Simulation summary

At the r2SCAN-D4//PBE0-D3(BJ) level, the gas-phase reaction YCl2 → YCl + Cl (remark: not checked against measurements) shows a bond dissociation enthalpy, ΔH_298 of 501.2 kJ/mol.

According to ωB97M(2)//PBE0-D3(BJ), the gas-phase reaction PdMe2(cod) → PdMe2 + cod (cod: 1,5-cyclooctadiene) (remark: not checked against measurements) has a bond dissociation enthalpy, ΔH_298 of 188.1 kJ/mol.

At the ωB97M-V//PBE0-D3(BJ) level, the gas-phase reaction GeCl3(Me-amd) → GeCl2(Me-amd) + Cl (Me-amd: N,N'-dimethylacetamidinato) shows a bond dissociation enthalpy, ΔH_298 of 366.2 kJ/mol, a ΔG (298 K, 1 bar) of 320 kJ/mol, a ΔG (500 K, 1 bar) of 289 kJ/mol and a ΔG (700 K, 1 bar) of 259 kJ/mol.

According to ωB97M-V//PBE0-D3(BJ), the gas-phase reaction WCl4(OH)2 → WCl3(OH)2 + Cl has a bond dissociation enthalpy, ΔH_298 of 204.0 kJ/mol, a ΔG (298 K, 1 bar) of 159 kJ/mol, a ΔG (500 K, 1 bar) of 129 kJ/mol and a ΔG (700 K, 1 bar) of 99 kJ/mol.